rhombohedral ZnCaAsI in No. 166, +5.4% shear deformation between [11̄00] and [0001] | DFT (LDA) | effective mass of electrons 0.14 m₀